HSE gives Al₈SiCN₄S₂ in Amm2, no. 38 (remark: doubtful: it includes the strain energy of another functional's geometry) a mixing energy relative to Al₄CN₂S and Al₄SiN₂S in the I-42m structure of 33.69 meV atom⁻¹.